r2SCAN meta-GGA predicts that a Mn-for-Fe substitution (site 4 of 5) in Fe5Co3B4 (Cm) (1-in-15 replacement) has a substitutional energy of 0.00 eV.